First-principles data

With r2SCAN, we obtain for rutile NiF2 (P42/mnm) a maximum on-site magnetic moment of 1.71 μ_B, a μ0M of 0.00 T and an energy of the lowest non-ferromagnetic order relative to the ferromagnetic state of -31 meV per magnetic atom. In the lab, it shows an ordered moment of 2 μB (tetragonal, for Ni, 23 K).
With r2SCAN+U, we obtain for Ni7O11V2 (P-1) a mass density of 5.82 g/cm³ and an E_hull (compound itself excluded from the hull) of 71 meV per atom.
With r2SCAN+U, we obtain for CoF6Mn2 (Immm) a ΔHf of -2.72 eV atom⁻¹.
With r2SCAN, we obtain for Cu4O9V2 (P1) a net magnetization of 0.00 μB per atom.
With r2SCAN+U, we obtain for LiO7Sb2V (P-1) a maximum on-site magnetic moment of 1.50 μ_B, a μ0M of 0.00 T and an energy of the lowest non-ferromagnetic order relative to the ferromagnetic state of -31.2 meV per magnetic atom.
With G0W0 from r2SCAN, before the exciton, we obtain for potassium bromate (R3m) a calculated fundamental gap from G0W0 without electron–hole interaction of 6.88 eV.
Calculations on Cl8NpU (I-4) with r2SCAN+U yield an atomic volume of 25.9 A^3/atom.
Calculations on Cs2FeNiO4 (I-4) with r2SCAN+rVV10 yield a ΔHf of -1.57 eV atom⁻¹.
Calculations on GaGeI5 (P-1) with HSE06 yield a calculated minimum vertical gap between the valence and conduction bands of 2.60 eV.
With rev-vdW-DF2, we obtain for KAu3O2 (P-3m1) a ΔHf of -0.27 eV atom⁻¹.
With r2SCAN+rVV10, we obtain for NaSiO2(OH) (P1) an atomic volume of 11.4 A^3/atom.
Calculations on molysite (FeCl3) (R-3) with r2SCAN with spin-orbit coupling in second variation yield a r2SCAN orbital moment on the atom with the largest magnetic moment of 0.024 μ_B.
Calculations on Rb4ScCr2F12 (I41md) with r2SCAN+U yield a maximum on-site magnetic moment of 3.12 μ_B, a μ0M of 0.00 T and an energy of the lowest non-ferromagnetic order relative to the ferromagnetic state of -6 meV per magnetic atom.
With r2SCAN+rVV10, we obtain for Cs2Sn2Se2S3 (C2/c) a mass density of 4.51 g/cm³, an E_hull (compound itself excluded from the hull) of 13 meV per atom and a cohesive energy of the solid of 3.48 eV atom⁻¹.
With diffusion Monte Carlo on cohesion (with LDA's fixed nodes), we obtain for magnesium orthotellurate (R-3) a diffusion Monte Carlo cohesive energy of 4.57 eV atom⁻¹.
Calculations on lanthanum dodecaboride (Fm-3m) with PBE yield a net magnetization of 0.00 μB per atom.
With r2SCAN, we obtain for AsBiHf2Rh2 (P-4m2) a ΔHf of -0.86 eV atom⁻¹.
With PBE, we obtain for H2Na2O (Pma2) a mass density of 1.47 g/cm³, an E_hull (compound itself excluded from the hull) of 31 meV per atom and a cohesive energy of the solid of 2.80 eV atom⁻¹.
Calculations on InSr2Tl (Fm-3m) with r2SCAN yield a calculated Eg of 0.00 eV.
With the learned potential PET-OMATPES, we obtain for Cs3LiNi2O4 (I4/mmm) an energy of the lowest-lying other structure found minus that of the crystal (machine-learning interatomic potential at its own optimised geometries) of -117 meV per atom.
With PBE, we obtain for Cr2GePd4 (I4/mmm) an atomic volume of 15.6 A^3/atom.
With r2SCAN, we obtain for IrSnSr (P-62m) a ΔHf of -0.48 eV atom⁻¹.
With r2SCAN+U fit to orders, Monte Carlo, we obtain for MnV5O6 (P-3m1) (transition: Curie) a Curie temperature from energy mapping of 432 K.
With r2SCAN, we obtain for manganese cobaltite (Imma) (remark: the magnetic order is undecided) a maximum on-site magnetic moment of 2.69 μ_B, a μ0M of 0.49 T, an abs((N_↑ − N_↓)/(N_↑ + N_↓)) at EF of 91 % and an energy of the lowest non-ferromagnetic order relative to the ferromagnetic state of -83 meV per magnetic atom. In the lab, Co2MnO4 (spinel, Fd-3m) shows a saturation moment per atom of 0.014 μB (0 K, approximate).